Formula, Functional, Remark, Static dielectric constant
amorphous Ti54Sr22Zr15Hf9 oxide, r²SCAN, a learned potential made the glass, 21.844
amorphous Si78Ge22 oxide, r²SCAN, a learned potential made the glass, 4.197
amorphous Si56N27C10H7 at 2.392 g/cm³, r²SCAN, a learned potential made the glass, 11.780
amorphous Al78P22 oxide, r²SCAN, a learned potential made the glass, 6.586
"non-crystalline tin zinc germanium oxide (Zn/(Sn+Zn+Ge) = 0.17, Ge/(Sn+Zn+Ge) = 0.09)", r²SCAN, a learned potential made the glass, 14.515
"non-crystalline titanium niobium hafnium oxide (Nb/(Ti+Nb+Hf) = 0.26, Hf/(Ti+Nb+Hf) = 0.14)", r²SCAN, a learned potential made the glass, 27.278
"non-crystalline SiAlON (31 at.% Si, 8.7 at.% Al, 30.7 at.% O and 29.5 at.% N)", r²SCAN, a learned potential made the glass, 7.033
"non-crystalline silicon boron zirconium oxide (B/(Si+B+Zr) = 0.2, Zr/(Si+B+Zr) = 0.12)", r²SCAN, a learned potential made the glass, 4.444
"non-crystalline aluminum tantalum silicon oxide (Ta/(Al+Ta+Si) = 0.34, Si/(Al+Ta+Si) = 0.09)", r²SCAN, a learned potential made the glass, 9.485
"non-crystalline Se-Ge-Te (28 at.% Ge and 26 at.% Te, balance Se)", r²SCAN, a learned potential made the glass, 13.258
amorphous Si68B20Al12 oxide, r²SCAN, a learned potential made the glass, 3.877
"non-crystalline Se-Te-Ge (36 at.% Te and 24 at.% Ge, balance Se)", r²SCAN, a learned potential made the glass, 13.106